Simulation summary

Formula	Space group	System	Theory	Smallest-magnitude principal value of the ¹³C hyperfine tensor [MHz]	Middle principal component of the carbon-13 HFC tensor (ordered by magnitude) [MHz]	¹³C hyperfine tensor eigenvalue with the largest absolute value [MHz]	Part of the ¹³C hyperfine constant a_iso due to core-electron spin polarization [MHz]
C	Fd-3m	silicon-vacancy complex, charge -1, spin 1/2, about C2h symmetry, nucleus: C with 3 C at 1.51 to 1.54 Å and 1 Si at 1.98 Å, with the most spin, mean of 4 alike	DFT-HSE06	51.6	52.3	110	-21.6